{"compound": "AlCr2V2", "space_group": "No. 166", "method": "DFT-HSE06", "theoretical band gap [eV]": 0.0}
{"compound": "SmRbGeS4", "space_group": "No. 11", "method": "DFT-HSE06", "remark": "4f levels left out", "theoretical band gap [eV]": 3.1}
{"compound": "VK2F5", "space_group": "No. 71", "method": "DFT-HSE06", "theoretical band gap [eV]": 3.7}
{"compound": "Na2Rb2SeS", "space_group": "No. 99", "method": "DFT-HSE06", "theoretical band gap [eV]": 3.2}
{"compound": "AuNiTa", "space_group": "No. 12", "method": "DFT-r2SCAN", "theoretical band gap [eV]": 0.0}
{"compound": "K2Fr2OI2", "space_group": "No. 139", "method": "DFT-HSE06", "theoretical band gap [eV]": 2.4}
{"compound": "AlTlSi3O8", "space_group": "No. 2", "method": "DFT-HSE06", "theoretical band gap [eV]": 6.0}
{"compound": "TlLu2F7", "space_group": "Cmmm", "method": "DFT-HSE06", "theoretical band gap [eV]": 6.5}
{"compound": "Rb4GeSiSe6", "space_group": "No. 8", "method": "DFT-HSE06", "theoretical band gap [eV]": 2.6}
{"compound": "Y2Pt3ZnGe4", "space_group": "P-4m2", "method": "DFT-r2SCAN", "theoretical band gap [eV]": 0.0}
{"compound": "Li4(OH)3I", "space_group": "P21/m", "method": "DFT-HSE06", "theoretical band gap [eV]": 5.6}
{"compound": "monoclinic praseodymium scandium borate", "method": "DFT-HSE06", "remark": "4f levels left out", "theoretical band gap [eV]": 6.5}
{"compound": "MnTl6Cl8", "space_group": "No. 225", "method": "DFT-HSE06", "theoretical band gap [eV]": 3.2}
{"compound": "FeCo2Pt", "space_group": "I4/mmm", "method": "DFT-HSE06", "theoretical band gap [eV]": 0.0}
{"compound": "V3BiSr3O12", "space_group": "No. 12", "method": "DFT-HSE06", "theoretical band gap [eV]": 4.4}
{"compound": "NbPbRbO4", "space_group": "No. 11", "method": "DFT-HSE06", "theoretical band gap [eV]": 4.6}